Calculations on Nb at the Σ5 (210)[001] symmetric tilt grain boundary in fcc Cu (one solute atom per 0.86 nm²) with r²SCAN (remark: not checked against measurements) yield an E_seg^FS (substitutional site in bulk Cu → most stable site on either fracture surface, negative = bound) of -0.46 eV.